Compound & System & Method & Remark & Electric quadrupole coupling constant C_Q of the O-17 nucleus [MHz] \\
\hline
amorphous InGaO_x (In/Ga = 3/1) & O atom (bonded to 3 In; 3.68 Å from the defect) at an O vacancy (charge +2; the missing O was bonded to 4 In; nearest metals In at 2.2 Å, In at 2.4 Å, In at 2.7 Å, In at 2.7 Å and In at 3.3 Å) & LAK on r²SCAN geometries & such values missed their lab check; a learned potential made the glass; includes a lasting rearrangement of the glass & 5.70 \\